First-principles data

At the rVV10 level, GeF$_{4}$ (C2/c) (+1% biaxial strain parallel to (010)) shows an E$_{strain}$ of 0.223 meV/atom and an average in-plane normal stress (+ tensile, − compressive) of 0.243 GPa. According to PET-OMat-S (machine-learned potential), Y$_{2}$Pt$_{6}$Al (C2/m) (+0.75% biaxial strain parallel to (001)) has an E$_{strain}$ of 1.601 meV/atom and an average in-plane normal stress (+ tensile, − compressive) of 1.848 GPa. At the MACE-MPA-0 (machine-learned potential) level, Fe$_{2}$Co$_{9}$Pd (P3m1) (+1% [0001] uniaxial strain) shows an E$_{strain}$ of 1.005 meV/atom and a uniaxial stress σ (positive in tension) of 2.741 GPa. At the MACE-MPA-0 (machine-learned potential) level, UV$_{2}$ (Fd$\bar{3}$m) (+3% [001] uniaxial strain) shows an E$_{strain}$ of 2.505 meV/atom and a uniaxial stress σ (positive in tension) of 1.541 GPa.